Simulation summary

amorphous In-Ga-Zn oxide (In:Ga:Zn = 3:2:1), O atom (of those within 4 Å) whose 1s level changes most at an O vacancy (charge +2) | r2SCAN with a full core hole (remark: such values missed their lab check; a learned potential made the glass; some sites aren't minima in HSE06; some sites include a lasting rearrangement of the glass) | mean O K-edge NEXAFS onset of the 3 sites having 3 In as bonded neighbours (threshold of 0.25 Mb, spectra broadened by 1 eV and calibrated to the experimental peak of ZnO): 530.83 eV | O K-edge XANES onset at 0.25 Mb (mean of the 4 sites with 3 In and 1 Ga nearest neighbours, broadened by 1 eV, energy scale aligned to the measured ZnO peak): 531.92 eV | mean O K-edge NEXAFS onset of the 3 sites having 4 In as bonded neighbours (threshold of 0.25 Mb, spectra broadened by 1 eV and calibrated to the experimental peak of ZnO): 531.14 eV | O K-edge XANES onset at 0.25 Mb (mean of the 3 sites with 1 In and 2 Ga nearest neighbours, broadened by 1 eV, energy scale aligned to the measured ZnO peak): 532.40 eV | site-averaged O K-edge XANES onset energy (5 sites with 1 In, 1 Ga, and 1 Zn nearest neighbors, 0.25 Mb cross-section criterion, 1 eV broadening, energy scale aligned with the measured ZnO peak): 531.90 eV | site-averaged O K-edge XANES onset energy (3 sites with 1 In, 1 Ga, and 2 Zn nearest neighbors, 0.25 Mb cross-section criterion, 1 eV broadening, energy scale aligned with the measured ZnO peak): 532.06 eV
amorphous InGaZnO4 of low density (5.24 g/cm³), O atom (neighbours Ga at 1.80 Å (which has 4 O), Zn at 1.91 Å (2 O), In at 2.12 Å (5 O); 3.22 Å from the defect) at an O vacancy (charge 0; the missing O was bonded to 2 In, 1 Ga and 1 Zn; nearest metals Ga at 1.6 Å, Zn at 1.7 Å, In at 2.5 Å, In at 3.2 Å and Ga at 3.8 Å), 1 eV broadening, energy scale calibrated to ZnO's measured peak | LAK with a full core hole on r2SCAN geometries (remark: such values missed their lab check; a learned potential made the glass) | O K-edge absorption onset at a cross section of 0.25 Mb: 531.27 eV | O K-edge XAS intensity-weighted average energy (IWAE, 528–548 eV): 538.87 eV | O K-edge NEXAFS peak position (1st of 3): 533.7 eV | O K-edge absorption peak energy (2nd of 3 peaks): 540.6 eV | energy of the 3rd of 3 peaks in the O K-edge XAS spectrum: 543.7 eV
amorphous In-Zn-O with In:Zn = 2:1, random O atom, defect-free | r2SCAN with a full core hole (remark: such values missed their lab check; a learned potential made the glass) | mean O K-edge NEXAFS onset of the 10 sites having 3 In as bonded neighbours (threshold of 0.25 Mb, spectra broadened by 1 eV and calibrated to the experimental peak of ZnO): 531.32 eV | O K-edge XANES onset at 0.25 Mb (mean of the 26 sites with 3 In and 1 Zn nearest neighbours, broadened by 1 eV, energy scale aligned to the measured ZnO peak): 531.61 eV | mean O K-edge NEXAFS onset of the 9 sites having 4 In as bonded neighbours (threshold of 0.25 Mb, spectra broadened by 1 eV and calibrated to the experimental peak of ZnO): 531.57 eV | O K-edge XANES onset at 0.25 Mb (mean of the 4 sites with 1 In and 3 Zn nearest neighbours, broadened by 1 eV, energy scale aligned to the measured ZnO peak): 531.90 eV | centre of gravity of the oxygen K-edge absorption spectrum over 528–548 eV, with 1 eV broadening and calibration to the measured peak of ZnO, averaged across 64 sites: 538.32 eV | O K-edge absorption centroid (528–548 eV, 1 eV broadening, calibrated to the measured ZnO peak, minimum over 64 sites): 537.73 eV
amorphous In-Ga oxide (In:Ga = 1:5), O atom (neighbours Ga at 1.88 Å (which has 5 O), Ga at 1.96 Å (5 O), In at 2.19 Å (6 O), In at 2.33 Å (6 O)), defect-free, quenched sample 4, 1 eV broadening, energy scale calibrated to ZnO's measured peak | r2SCAN with a full core hole (remark: such values missed their lab check; a learned potential made the glass) | O K-edge absorption onset at a cross section of 0.25 Mb: 532.72 eV | O K-edge XAS intensity-weighted average energy (IWAE, 528–548 eV): 538.89 eV | O K-edge NEXAFS peak position (1st of 3): 534.2 eV | O K-edge absorption peak energy (2nd of 3 peaks): 537.0 eV | energy of the 3rd of 3 peaks in the O K-edge XAS spectrum: 539.3 eV